Simulation summary

* ordered W0.5Mo0.5N [P-3m1]: SCAN (remark: doubtful: it includes the strain energy of another functional's geometry) energy measured from that of the P3m1 ordering with an unlike-pair fraction of 12% 0.489 meV atom⁻¹